[DFT (r2SCAN)] Ag3Sb [Pmmn], (001) surface: surface formation energy = 0.46 J m-2
[r2SCAN0] Cd3BeTe4 [P-43m]: ΔH_f = -0.61 eV per atom
[DFT (r2SCAN)] Hf₃Ni₂Si₃(010) surface [Cmcm], no spin: surface formation energy = 2.11 J m-2
[r2SCAN+rVV10] Mg₂RhGe(0001) surface [P6₃/mmc]: work function φ = 2.79 eV
[DFT (r2SCAN)] HgZnO₂(112̄0) surface [R3̄m]: surface formation energy = 0.53 J m-2
[DFT (r2SCAN)] MgZnTeS [P3m1]: net magnetic moment μ = 0.00 μB per atom
[DFT (r2SCAN)] LiNiO₂ [C2/m]: volume-normalized absorption cross-section of a small spherical particle in water, averaged over λ = 400–700 nm = 9.6 μm² per μm³
[DFT (r2SCAN)] CuCdGaS₃ [Cm]: r2SCAN λ_ep at a hole doping of 0.05 h⁺/atom = 0.084, r2SCAN ω_ln for hole doping of 0.05 per atom = 12.5 meV, anisotropic T_c at a doping of 0.05 holes per atom (r2SCAN) = 0.0 K, r2SCAN superconducting transition temperature at a doping of 0.05 holes per atom = 0.0 K
[a photodiode's simulation (drift-diffusion, with HSE06's gap and AMSET on r2SCAN's bands)] hexagonal ZnS: product of 3 dB bandwidth and QE = 0.00 GHz
[DFT (r2SCAN)] MgZnO₂ [P3m1]: phonon thermal conductivity κ_ph in the direction where it is highest, from the Boltzmann equation with r2SCAN at 300 K = 51.32 W/(m·K)
[DFT (r2SCAN)] ZrTe [P-6m2], (10-10) surface: surface formation energy = 1.29 J m-2
[hybrid DFT (HSE06)] Li₂TiGeO₅ [P4/nmm]: theoretical direct gap E_g^dir = 5.84 eV